The (110) surface of Cd3BeS4 (P-43m) was studied in r²SCAN+rVV10, where its surface formation energy equals 0.60 J/m^2.
Within DFT-r2SCAN, the La2Cu5Ga3 (321) surface (Ibam) is found to have a surface formation energy of 1.12 J/m^2.
the ordered InSb0.5P0.5 (211) surface (I-42d) was studied in DFT-r2SCAN, where its surface formation energy equals 0.62 J/m^2.
The (102) surface of Y2Mn3RuGe4 (P-4m2) was studied in DFT-r2SCAN, where its surface formation energy equals 1.34 J/m^2.